Calculations on an O atom (bonded to 1 In and 2 Ga; 3.85 Å from the defect) at interstitial H (charge +1; as a hydroxyl; nearest metals In at 2.5 Å, In at 2.7 Å, Ga at 2.7 Å, Ga at 2.9 Å and In at 3.1 Å) in amorphous InGaZnO4 with DFT (r2SCAN) (remark: such values missed their lab check; a learned potential made the glass) yield a NQCC C_Q for ¹⁷O of 4.81 MHz and an asymmetry η_Q of the quadrupole coupling tensor of 0.59.